First-principles data

rhombohedral CuCs<sub>5</sub>As<sub>2</sub> (R-3m) / DFT-PBEsol / ΔE<sub>f</sub> -0.31 eV per atom
Al2Si2O7 (Fd-3m) / rSCAN / ΔE<sub>f</sub> -2.90 eV per atom [experiment: Al2Si2O7 (metakaolinite): formation enthalpy -3341 kJ/mol (298 K)]
monoclinic Pb<sub>5</sub>Se<sub>2</sub>I<sub>6</sub> (C2/m) / SCAN (remark: doubtful: it includes the strain energy of another functional's geometry) / ΔE<sub>f</sub> -0.76 eV per atom
rhombohedral MgBaF<sub>2</sub> (R-3m) / DFT-r2SCAN / ΔE<sub>f</sub> -2.88 eV per atom
Al3BiTe2 (I4/mmm) / MACE-MPA-0 (machine-learned potential) / ΔE<sub>f</sub> -0.10 eV per atom
trigonal SnZnSe (P3m1) / OFR2 / ΔE<sub>f</sub> -0.20 eV per atom
orthorhombic GaCo<sub>3</sub>Ni<sub>2</sub> (Cmmm) / PET-OMat-S (machine-learned potential) / ΔE<sub>f</sub> -0.07 eV per atom
trigonal Ge<sub>2</sub>Bi<sub>2</sub>S<sub>5</sub> (P-3m1), P-3m1 atomic arrangement with 14% mixed pairs / DFT (LDA) (remark: doubtful: it includes the strain energy of another functional's geometry) / ΔE<sub>f</sub> -0.41 eV per atom